DFT results

[PbF(H2O)3]⁺(aq), distorted seesaw, singlet
functional: ωB97M-V/SMD//B3LYP-D4 with no outer waters
WBI of the Pb-F bond: 0.46
WBI_min(Pb–OH2): 0.20
maximum lead–water bond order (Wiberg): 0.25